Formula  Case  Method  Root-mean-square radius of the excess electron's orbital at the optimized anion geometry [angstrom]
gaseous Al(NCO)3  name: tris(isocyanato)aluminium  ωB97M-V//ωB97X-D3(BJ)  2.0
gaseous GeCl(NH2)3  name: triaminochlorogermane  ωB97M-V//ωB97X-D3(BJ)  2.1
gaseous Ge(NCO)4  name: tetrakis(isocyanato)germane  ωB97M-V//ωB97X-D3(BJ)  2.2
gaseous In(CF3)3  name: tris(trifluoromethyl)indium  ωB97M-V//ωB97X-D3(BJ)  1.9